According to DFT-HSE06, a (010) thin film of Mg5CdS6 (slab thickness ca. 11 Å, Miller indices {110} referred to the underlying cubic lattice) has an ionization energy of 5.52 eV.
At the DFT-r2SCAN level, a trigonal TlCoBiCl6(11-20) slab in P312 (10.0 Å slab) (remark: doubtful: the cell isn't fully relaxed) shows an ionization energy of 6.23 eV.
At the DFT-r2SCAN level, a monoclinic CsSnFBr2(010) slab in P2_1/m (10.9 Å slab) shows an ionization energy of 5.17 eV.
According to DFT-HSE06, the (100) surface of CaPbO3 in Pnma (8.9 Å film) has an ionization energy of 6.96 eV.
According to DFT-PBEsol, an orthorhombic NiTi2O5(001) slab in Cmcm (4.9 Å slab) has an ionization energy of 4.46 eV.
According to DFT-HSE06, an orthorhombic FeSeO4(100) slab in Pmn2_1 (11.9 Å slab) (remark: not the ground state) has an ionization energy of 7.17 eV.
At the r2SCAN+D3(BJ)-ATM level, a 2D sheet of monoclinic SnSSe in C2/m (1L nanosheet) shows an ionization energy of 6.49 eV.
At the r2SCAN+D3(BJ) level, an orthorhombic BaMo2F8(010) slab in Immm (8.3 Å slab) (remark: not the ground state) shows an ionization energy of 5.44 eV.
At the HISS level, a rhombohedral MgLa2MnO6(11-20) slab in R-3 (8.2 Å slab) shows an ionization energy of 7.51 eV.
According to SG4, a PbFCl-type YSF(100) slab (9.3 Å slab) has an ionization energy of 5.37 eV.
According to revTPSS, a monoclinic CaWO4(010) slab in P2/c (17.3 Å slab) has an ionization energy of 6.87 eV.
According to LDA+U, a (100) thin film of Pb2SnS3 (~8 Å slab cut parallel to {110} of the cubic parent structure, with Hg occupying the outermost Pb sites) has an ionization energy of 5.31 eV.
According to DFT-PBEsol, a tetragonal MgZnO2(001) slab in I4_1/amd (4.3 Å slab) has an ionization energy of 4.60 eV.
At the SOGGA level, a 2D sheet of monoclinic ZrTi2Sn2S10 in C2/m (1L nanosheet) shows an ionization energy of 6.33 eV.
At the HISS level, an orthorhombic Ag2SnSe2Te(010) slab in Cmc2_1 (7.5 Å slab) shows an ionization energy of 5.91 eV.
According to DFT-HSE06, a 2D sheet of rhombohedral GeBi2S4 in R-3m (1L nanosheet) has an ionization energy of 6.50 eV.
According to MS2, an orthorhombic InGa2As2Sb(100) slab in Imm2 (8.4 Å slab) has an ionization energy of 4.87 eV.
According to vdW-DF2, a 2D sheet of trigonal NiRe2O8 in P-3m1 (2L) has an ionization energy of 7.83 eV.
According to HISS, the (001) surface of Sn5SSe4 in I4/mmm (14.8 Å film) has an ionization energy of 4.12 eV.
At the DFT-HSE06 level, an orthorhombic Cd3Se2Te(010) slab in Imm2 (6.6 Å slab) shows an ionization energy of 5.75 eV.
At the rMS-RPBEl level, the (100) surface of Hg2ZnS3 in Cmc21 (6.0 Å film) shows an ionization energy of 5.75 eV.
According to HISS, a 2D sheet of monoclinic Pt4S3Se5 in Cm (2L) (remark: doubtful) has an ionization energy of 5.50 eV.
At the HISS level, a tetragonal Cd5SSe4(100) slab in I-4m2 (8.5 Å slab) shows an ionization energy of 6.61 eV.
According to DFT-PBEsol, a monoclinic FrAsSe3(100) slab in P2_1 (4.9 Å slab) has an ionization energy of 4.25 eV.
According to DFT (LDA), a rhombohedral InGaAl3Sb5(11-20) slab in R3m (6.6 Å slab) has an ionization energy of 4.91 eV.
According to DFT-r2SCAN, an orthorhombic SrPb2F6(100) slab in Immm (8.3 Å slab) has an ionization energy of 6.53 eV.
At the HISS level, the (11-20) surface of InAlPSb in P3m1 (4.2 Å film) shows an ionization energy of 6.00 eV.
According to HISS, a triclinic LiCl2(100) slab in P-1 (17.5 Å slab) has an ionization energy of 8.67 eV.
At the DFT-HSE06 level, a monoclinic Bi2Te2Se(010) slab in P2_1/m (8.7 Å slab) (remark: doubtful: the cells may differ in a second way, such as a distortion that only some of them made, so their differences needn't come from the stated change) shows an ionization energy of 5.76 eV.
At the DFT-HSE06 level, an orthorhombic HgZn2SSe2(010) slab in Imm2 (4.0 Å slab) shows an ionization energy of 5.94 eV.
At the DFT-HSE06 level, a (110) thin film of K2NiO2 (thickness ≈ 11 Å, Mn substituted for the outermost Ni) shows an ionization energy of 4.04 eV.
At the DFT-HSE06 level, a tetragonal KAuC2(110) slab in P4/mmm (12.0 Å slab) shows an ionization energy of 5.57 eV.